Calculated properties

SnIr₂Se₅ [P2/m, no. 10] / HSE06 hybrid DFT / calculated band gap Eg: 1.1 eV
AsCl7 [P21/m] / r2SCAN+rVV10 / volume: 32 Å3/atom
Cs₁₃Fe₄O₁₇ [I4, no. 79] / r2SCAN+U / calculated band gap Eg: 0.0 eV
BaInAl [P-6m2, no. 187] / r2SCAN meta-GGA / formation energy from the elements: -0.4 eV atom⁻¹
AgI₂ [R-3m, no. 166] / HSE06 hybrid DFT / calculated band gap Eg: 1.0 eV
LiLa₂VO₆ [C2, no. 5] / r2SCAN meta-GGA / volume: 14 Å3/atom
WO₂Cl₂ [Pmc2₁, no. 26] / r2SCAN+D4 / formation energy from the elements: -1.8 eV atom⁻¹ [observed: WO2Cl2 (phase not stated): formation enthalpy -780 kJ/mol, or -1.62 eV/atom (298 K)]
NaN3 [C2/m] / r2SCAN+rVV10 / volume: 13 Å3/atom
Nb₂O₃ [R-3c, no. 167] / DFT (PBEsol) / net magnetic moment μ: 0.0 μB/atom
Mo2Be3Si [P63/mmc] / r2SCAN meta-GGA / formation energy from the elements: -0.4 eV atom⁻¹
YOBr [Pmmn] / r2SCAN meta-GGA / formation energy from the elements: -3.2 eV atom⁻¹
CsInBr₄ [Cmc2₁, no. 36] / r2SCAN+rVV10 / formation energy from the elements: -1.4 eV atom⁻¹
SrIr₂Ge₂ [I4/mmm, no. 139] / r2SCAN meta-GGA / modulus of elasticity in shear: 73 GPa / elastic modulus (E): 177 GPa
CoTeO₂F₂ [I4₁md, no. 109] / r2SCAN meta-GGA / formation energy from the elements: -1.6 eV atom⁻¹
BaMnSiTe4 [I-4] / r2SCAN+rVV10 / modulus of elasticity in shear: 13 GPa / elastic modulus (E): 34 GPa
Mn₅As₂Te₂ [P-3m1, no. 164] / r2SCAN+rVV10 / mass density: 6.05 g/cm³ / energy relative to competing phases: 1 meV/atom / E_coh per atom: 3.63 eV atom⁻¹